Simulation summary

Task: estimate the r²SCAN+rVV10 result for Ba1 Fe1 O4 (Pnma).
Answer: formation enthalpy -1.95 eV atom⁻¹